| Compound | Symmetry | Theory | Remark | Result |
|---|---|---|---|---|
| AgCoCu₃ | No. 44 | EAM (force field) | doubtful: it relaxed to a cell whose proportions differ from the given one's by over 8% | lowest optical phonon at the zone centre (negative if imaginary) 86.73 cm⁻¹ |
| CdMgO₄Zn₂ | No. 156 | PBE | - | lowest optical phonon at the zone centre (negative if imaginary) 51.96 cm⁻¹ |
| AlHgInO₄ | No. 160 | PBE | - | lowest optical phonon at the zone centre (negative if imaginary) 34.92 cm⁻¹ |
| Hg₂S₃SeZn₂ | No. 156 | PBE | - | lowest optical phonon at the zone centre (negative if imaginary) 21.78 cm⁻¹ |
| Ti2CoAuGe2 | Pmn21 | MACE-MPA-0 (machine-learned potential) | - | lowest optical phonon at the zone centre (negative if imaginary) 66.82 cm⁻¹ |
| AlC₂V | No. 186 | PBEsol | - | lowest optical phonon at the zone centre (negative if imaginary) 117.2 cm⁻¹ |
| ordered GaP₀.₄As₀.₆ | No. 44 | MACE-MPA-0 (machine-learned potential) | - | lowest optical phonon at the zone centre (negative if imaginary) 65.66 cm⁻¹ |
| AlCu₂O₄Sc | No. 12 | PBEsol | - | lowest optical phonon at the zone centre (negative if imaginary) 90.84 cm⁻¹; mean electronic relative permittivity 5.972; long-wavelength refractive index (mean over directions) 2.444 |